Computed values

LiNbSO6 (R3) by DFT-PBEsol => elastic constant C33 333.3 GPa, elastic constant C44 157.6 GPa, Poisson's ratio from the Hill-averaged bulk and shear moduli 0.175, polycrystalline longitudinal sound velocity 8.562 km s⁻¹, transverse acoustic velocity v_T in polycrystalline form 5.372 km s⁻¹, θ_D from the mean sound velocity 831.1 K
V3Se2 (I4/mmm) by rVV10 => elastic constant C33 68.01 GPa, elastic constant C44 9.18 GPa, Poisson's ratio from the Hill-averaged bulk and shear moduli 0.287
TaV3In2C2 (P3m1) by DFT-PBEsol => elastic constant C33 290.9 GPa, elastic constant C44 117.0 GPa, Poisson's ratio from the Hill-averaged bulk and shear moduli 0.235, polycrystalline longitudinal sound velocity 5.992 km s⁻¹, transverse acoustic velocity v_T in polycrystalline form 3.527 km s⁻¹, θ_D from the mean sound velocity 487.8 K
Sr2Ag8ZnHg (P-6m2) by DFT-HSE06 => elastic constant C33 102.4 GPa, elastic constant C44 22.33 GPa, highest Gamma-point phonon wavenumber of the calculated cell 191.6 1/cm, ΔH_mix relative to SrAg4Zn (P-6m2) and SrAg4Hg (P-6m2) 1.223 meV per atom, Poisson's ratio from the Hill-averaged bulk and shear moduli 0.319, polycrystalline longitudinal sound velocity 3.332 km s⁻¹
V3W2Al (P4/mmm) by DFT-PBEsol => elastic constant C33 323.3 GPa, elastic constant C44 73.65 GPa, directionally averaged bare plasma frequency 3.307 eV, intraband plasma frequency ω_p (E ∥ ab) 3.474 eV, intraband plasma energy for polarisation parallel to the c axis 2.946 eV, direction-averaged ρλ 14.78 10⁻¹⁶ Ω m²
W2TiMoTe8 (P3m1) by rVV10 => elastic constant C33 47.10 GPa, elastic constant C44 13.97 GPa, Poisson's ratio from the Hill-averaged bulk and shear moduli 0.255
Y2Hf2GeSi (P4mm) by DFT-PBEsol => elastic constant C33 183.4 GPa, elastic constant C44 49.90 GPa, directionally averaged bare plasma frequency 2.868 eV, intraband plasma energy for polarisation parallel to the c axis 1.459 eV, direction-averaged ρλ 19.17 10⁻¹⁶ Ω m², ρ_0λ within the basal plane 14.39 10⁻¹⁶ Ω m²
Ti3GaC2 (P63/mmc) by DFT-PBEsol => elastic constant C33 313.4 GPa, elastic constant C44 128.1 GPa, Poisson's ratio from the Hill-averaged bulk and shear moduli 0.191, polycrystalline longitudinal sound velocity 8.113 km s⁻¹, transverse acoustic velocity v_T in polycrystalline form 5.016 km s⁻¹, θ_D from the mean sound velocity 715.0 K
PbWF6 (R-3) by vdW-DF => elastic constant C33 37.87 GPa, elastic constant C44 12.52 GPa, Poisson's ratio from the Hill-averaged bulk and shear moduli 0.389, polycrystalline longitudinal sound velocity 2.485 km s⁻¹, transverse acoustic velocity v_T in polycrystalline form 1.058 km s⁻¹, θ_D from the mean sound velocity 137.9 K